Simulation summary

PrPtAl (Pnma) by r2SCAN -> per-axis rms displacement of Pr atoms from equilibrium at 0 K 0.036 Å, per-axis rms displacement of Pt atoms from equilibrium at 0 K 0.034 Å, per-axis rms displacement of Al atoms from equilibrium at 0 K 0.054 Å
ScTaO<sub>4</sub> (Pnc2), at a temperature of 600 K by r2SCAN -> cubic anharmonicity of the forces at classical thermal amplitudes as a percentage of the harmonic term 19, Γ<sub>4ph</sub> as a percentage of Γ<sub>total</sub> for heat-carrying phonons 6, percentage contribution of tunneling to thermal conductivity 15
α-MnMoO4-type CrVO4 (C2/m) by r2SCAN+U and HSE06 -> vibrational frequency with the highest IR intensity 628 1/cm, integrated intensity of the strongest infrared absorption band 1231 km/mol, ΣI_IR 6596 km/mol, wavenumber of the highest-lying longitudinal polar phonon 1043 1/cm
BaCuP (P-6m2) by HSE06 -> high-frequency dielectric constant 9.69, refraction index 3.11, optical birefringence 0.350, sub-bandgap reflectance 0.264, high-frequency polarizability α<sub>∞</sub> 12.4 Å³ per formula unit
BaAs<sub>2</sub>P (C2/m) by r2SCAN + SOC (remark: The undoped crystal's own electrons and holes change the coefficient by 10 μV/K or more up to 10¹⁸ per cm³ at 600 K and up to 10¹⁹ at 900 K, and the second set's often at heavier doping and lower temperature too. Those values, of which some even have their sign reversed, hang on the gap, and on giving electrons and holes the same relaxation time. r2SCAN usually makes a gap too narrow. HSE06 gives these bands a gap of 0.91 eV) -> intrinsic conductivity per unit relaxation time (σ/τ) at room temperature 1.1e-05 ×10¹⁸ per Ω m s, intrinsic conductivity per unit relaxation time (σ/τ) at T = 600 K 0.013 ×10¹⁸ per Ω m s, intrinsic conductivity per unit relaxation time (σ/τ) at T = 900 K 0.18 ×10¹⁸ per Ω m s
BaMn2O3 (Immm) by r2SCAN+U -> E above hull 0.0 meV per atom, crystallographic density D<sub>x</sub> 5.75 g cm⁻³
Ga<sub>2</sub>VO<sub>4</sub> (Imma) by r2SCAN+U -> formation energy from the elements -2.2 eV per atom
SrLaGa<sub>3</sub>O<sub>7</sub> (Cmm2), conduction-band electrons by HSE06 + SOC -> absolute Seebeck coefficient S(T = 300 K) at doping level N = 1e+18 cm⁻³ -374 μV/K, absolute Seebeck coefficient S(T = 300 K) at doping level N = 1e+19 cm⁻³ -186 μV/K, absolute Seebeck coefficient S(T = 300 K) at doping level N = 1e+20 cm⁻³ -56 μV/K
BaSrFe<sub>4</sub>O<sub>8</sub> (P-31m), at a temperature of 300 K by r2SCAN+U -> lattice thermal conductivity 1.4 W m-1 K-1, k<sub>L</sub> (no isotope scattering) 1.4 W m-1 K-1, lattice thermal conductivity at a grain size of 100 nm 1.3 W m-1 K-1, lattice heat diffusivity 0.64 mm²/s, C<sub>V</sub> 2.20 MJ/(m³ K), anharmonic linewidth/frequency (heat-capacity-weighted, %) 5.5
Pd2Si (I4/mmm) by r2SCAN -> electrical resistivity at 300 K 6 μΩ-cm; vs measured: Pd2Si (P-62m): resistivity 30 μΩ cm
Na7Al3O8 (P-1), holes by HSE06 + SOC (remark: The holes are so heavy that they may hop rather than move in bands, which the calculation assumes) -> absolute Seebeck coefficient S(T = 600 K) at doping level N = 1e+18 cm⁻³ 792 μV/K, absolute Seebeck coefficient S(T = 600 K) at doping level N = 1e+19 cm⁻³ 594 μV/K, absolute Seebeck coefficient S(T = 600 K) at doping level N = 1e+20 cm⁻³ 395 μV/K, absolute Seebeck coefficient S(T = 600 K) at doping level N = 1e+21 cm⁻³ 194 μV/K
Al(IO<sub>3</sub>)<sub>3</sub> (P6<sub>3</sub>), free holes by HSE06 + SOC (remark: The holes are so heavy that they may hop rather than move in bands, which the calculation assumes) -> absolute Seebeck coefficient S(T = 300 K) at doping level N = 1e+18 cm⁻³ 738 μV/K, absolute Seebeck coefficient S(T = 300 K) at doping level N = 1e+19 cm⁻³ 540 μV/K, absolute Seebeck coefficient S(T = 300 K) at doping level N = 1e+20 cm⁻³ 341 μV/K, absolute Seebeck coefficient S(T = 300 K) at doping level N = 1e+21 cm⁻³ 138 μV/K